Crystal, Symmetry, Method, Shear elastic modulus [GPa], Young's modulus E [GPa], Negative ratio of transverse to axial strain, Theoretical density [g/cm^3], Hydrostatic bulk modulus [GPa], Universal anisotropic index
Al₃Li₄Ge₃O₁₂I, #218, DFT-r2SCAN, 30.3, 77.2, 0.28, 3.23, 57.2, 0.63